{"formula": "Hf2TiSnS8", "sg": "C2/m", "case": "2D sheet, 1-layer-thick film", "xc": "r²SCAN", "calculated energy band gap [eV]": 0.91}
{"formula": "CaMgP2Se6", "case": "neutral Se vacancy in a sheet, 30-atom cell", "xc": "HSE", "calculated widest gap in the density of states around E_F [eV]": 3.105, "calculated occupied-unoccupied gap [eV]": 3.105}
{"formula": "Ba6IrPt", "sg": "R-3", "xc": "r²SCAN", "volume [Å^3/atom]": 48.8}
{"formula": "Ca2Au6Sb", "case": "(10-10)-oriented slab, thickness t ≈ 11 Å (ordered-cell indices), Pt substitution at the outermost Au sites", "xc": "r²SCAN", "D(E) averaged from about 0.2 eV below to about 0.2 eV above E_F [states/eV per atom]": 0.389}
{"formula": "MgC2", "sg": "P42/mnm", "xc": "v2-sregTM", "calculated widest gap in the density of states around E_F [eV]": 2.713, "calculated occupied-unoccupied gap [eV]": 2.713}
{"formula": "ordered In0.4Al0.6N", "sg": "R3m", "case": "Ga dopant on an In site (site 2 of 2), on 1 of 6 sublattice sites", "xc": "HSE", "calculated widest gap in the density of states around E_F [eV]": 2.376, "calculated occupied-unoccupied gap [eV]": 2.376}
{"formula": "AcLaTl2Te3Se", "sg": "Pm", "xc": "GGA-PBEsol", "B_0 [GPa]": 30}
{"formula": "Mn3Pd7", "sg": "C2/m", "case": "(100) surface plane, slab thickness = 13.6 Å", "xc": "r²SCAN", "remark": "not the ground state", "work function φ [eV]": 4.36}
{"formula": "BaNiO2", "sg": "P3121", "xc": "rigid-ion Morse (force field)", "B_0 [GPa]": 74}
{"formula": "CaIrGaAl", "sg": "R3m", "xc": "r²SCAN", "D(E) averaged from about 0.4 eV below to about 0.4 eV above E_F [states/eV per atom]": 0.382}
{"formula": "PtNi6", "sg": "R-3", "xc": "HSE", "magnetization M [μB/atom]": 0.84}
{"formula": "InGaPSb", "sg": "P-4m2", "case": "As dopant on a Sb site (next to 4 Ga), on 1 of 8 sublattice sites", "xc": "DFT-LDA", "remark": "doubtful: it includes the strain energy of another functional's geometry", "ΔE_sub [eV]": -0.42}
{"formula": "Cs4SnPb3Br12", "sg": "I4/m", "xc": "HSE", "ρ_calc [g/cm³]": 4.529, "average nearest-neighbor distance [Å]": 3.134, "lattice constant a [Å]": 11.67, "unit-cell edge length c [Å]": 12.01, "Pb–neighbour distance averaged over the 6 closest atoms [Å]": 3.007, "Sn–neighbour distance averaged over the 6 closest atoms [Å]": 2.963}
{"formula": "SrZnBiSb", "sg": "C2/m", "xc": "r²SCAN", "lattice constant a [Å]": 6.379, "b-axis lattice constant [Å]": 6.379, "unit-cell edge length c [Å]": 11.87}
{"formula": "PdNi6", "sg": "I4/mmm", "case": "Au dopant on a Pd site, on 1 of 5 sublattice sites", "xc": "r2SCAN+rVV10", "remark": "doubtful: it includes the strain energy of another functional's geometry", "ΔE_sub [eV]": 0.34}
{"formula": "YRu2Zn2C", "sg": "P4/mmm", "case": "neutral Y vacancy, calculated in a cell of 24 atoms", "xc": "r2SCAN+D3(BJ)-ATM+SOC", "D(E) averaged from about 0.4 eV below to about 0.4 eV above E_F [states/eV per atom]": 0.478}
{"formula": "KRhSe2", "sg": "R3m", "case": "(11-20) surface, 5.7 Å film", "xc": "PET-OMAD-S (machine-learned potential)", "surface energy [J/m2]": 0.72}
{"formula": "IrPt2Sn4", "sg": "R-3m", "case": "(10-11) surface plane, slab thickness = 10.9 Å", "xc": "r²SCAN", "work function φ [eV]": 4.38}
{"formula": "Pb3CdS4", "sg": "Imm2", "case": "(100) surface plane, slab thickness = 6.1 Å", "xc": "optB88-vdW", "CBM depth below vacuum [eV]": 4.44}
{"formula": "RuCo2Ni2", "sg": "C2/m", "case": "(100) surface plane, slab thickness = 3.6 Å", "xc": "GGA-PBEsol", "work function φ [eV]": 4.97}
{"formula": "HfPtS2Se2", "sg": "P3m1", "case": "As substituting for Se (next to 3 Pt), 1 in 8", "xc": "optB88-vdW", "remark": "doubtful: the moment doesn't fit the electron count, so bands are partly filled on this k-mesh", "net spin magnetisation per cell [μ_B]": 0.805, "maximum site-projected spin moment [μ_B]": 0.123}
{"formula": "Sn3Ge3Si", "sg": "Cm", "case": "neutral Si vacancy (next to 1 Ge, 1 Si and 2 Sn), 42-atom cell", "xc": "r²SCAN", "remark": "doubtful: a label or description may not fit the structure that was computed", "D(E) averaged from about 0.4 eV below to about 0.4 eV above E_F [states/eV per atom]": 0.180}
{"formula": "SrAgBi", "sg": "R-3m", "case": "(11-20) surface plane, slab thickness = 10.0 Å", "xc": "r²SCAN", "D(E) averaged from about 0.2 eV below to about 0.2 eV above E_F [states/eV per atom]": 0.177}
{"formula": "Zr3SSe5", "sg": "P31m", "xc": "r2SCAN+D3(BJ)", "volume [Å^3/atom]": 25.1}